cubic diamond (carbon), substitutional vanadium, charge -1, spin 1, about Td symmetry, nucleus: C with 4 C at 1.54 Å, 3.56 Å from the atom with the most spin, mean of 6 alike by HSE06 => principal ¹³C hyperfine value (smallest in size) -0.45 MHz, principal ¹³C hyperfine value (middle in size) -0.46 MHz, principal ¹³C hyperfine value (largest in size) 0.93 MHz, core-polarization part of the isotropic ¹³C hyperfine coupling -0.01 MHz
4H-SiC in P63mc, Ti on Si's site next to interstitial N, 4H polytype, charge +2, spin 1/2, on the quasi-cubic site of Si, about Cs symmetry, nucleus: C with 3 Si at 1.85 to 1.87 Å and 1 Ti at 1.96 Å, 2.71 Å from the atom with the most spin, mean of 2 alike by HSE06 => principal ¹³C hyperfine value (smallest in size) 7.04 MHz, principal ¹³C hyperfine value (middle in size) 7.46 MHz, principal ¹³C hyperfine value (largest in size) 18.4 MHz, core-polarization part of the isotropic ¹³C hyperfine coupling -3.43 MHz
wurtzite aluminum nitride, carbon atom occupying a nitrogen lattice site complexed with a titanium atom occupying an aluminum lattice site, charge +1, spin 1/2, about C3v symmetry, nucleus: C with 1 Ti at 1.97 Å and 3 Al at 1.98 Å, part of the defect and with the most spin by HSE06 => principal ¹³C hyperfine value (smallest in size) -21.7 MHz, principal ¹³C hyperfine value (middle in size) -21.7 MHz, principal ¹³C hyperfine value (largest in size) 149 MHz, core-polarization part of the isotropic ¹³C hyperfine coupling -63.7 MHz
HZO in Pc, carbon atom occupying an oxygen lattice site complexed with a titanium atom occupying a hafnium lattice site, polar orthorhombic phase, Hf and Zr in alternate (001) planes, charge -1, spin 1/2, on the O site with 2 Hf and 1 Zr at a mean 2.11 Å, about C1 symmetry, nucleus: C with 1 Ti at 1.90 Å, 1 Hf at 2.25 Å and 1 Zr at 2.27 Å, part of the defect and with the most spin by HSE06 (remark: this charge is never the stable one) => principal ¹³C hyperfine value (smallest in size) -15.2 MHz, principal ¹³C hyperfine value (middle in size) -16.9 MHz, principal ¹³C hyperfine value (largest in size) 141 MHz, core-polarization part of the isotropic ¹³C hyperfine coupling -63.8 MHz
beta-Si3N4 in P63/m, C on N's site next to Mg on Si's site, charge 0, spin 1/2, on the N site with 3 Si at a mean 1.73 Å, about C1 symmetry, nucleus: C with 1 N at 1.53 Å, 2 Si at 1.91 Å and 1 Mg at 2.27 Å, part of the defect and with the most spin by HSE06 => principal ¹³C hyperfine value (smallest in size) 22.6 MHz, principal ¹³C hyperfine value (middle in size) 25.5 MHz, principal ¹³C hyperfine value (largest in size) 227 MHz, core-polarization part of the isotropic ¹³C hyperfine coupling -78.1 MHz
beta-Ga2O3 in C2/m, C on O's site, charge -1, spin 1/2, on the O site with 3 Ga at a mean 1.87 Å, about Cs symmetry, nucleus: C with 3 Ga at 1.87 to 1.90 Å, part of the defect and with the most spin by HSE06 => principal ¹³C hyperfine value (smallest in size) 12.1 MHz, principal ¹³C hyperfine value (middle in size) 12.3 MHz, principal ¹³C hyperfine value (largest in size) 221 MHz, core-polarization part of the isotropic ¹³C hyperfine coupling -80.7 MHz
alpha-Al2O3 in R-3c, C on O's site next to Ga on Al's site, charge +3, spin 1/2, about C1 symmetry, nucleus: C with 2 O at 1.40 to 1.42 Å, 1 Ga at 2.12 Å and 1 Al at 2.16 Å, part of the defect and with the most spin by HSE06 => principal ¹³C hyperfine value (smallest in size) 24.7 MHz, principal ¹³C hyperfine value (middle in size) 27.7 MHz, principal ¹³C hyperfine value (largest in size) 233 MHz, core-polarization part of the isotropic ¹³C hyperfine coupling -78.4 MHz
BN in F-43m, C on B's site next to C on B's site, charge +1, spin 1/2, about Cs symmetry, nucleus: C with 3 N at 1.45 Å, part of the defect and with the most spin by HSE06 => principal ¹³C hyperfine value (smallest in size) 142 MHz, principal ¹³C hyperfine value (middle in size) 142 MHz, principal ¹³C hyperfine value (largest in size) 377 MHz, core-polarization part of the isotropic ¹³C hyperfine coupling -95.2 MHz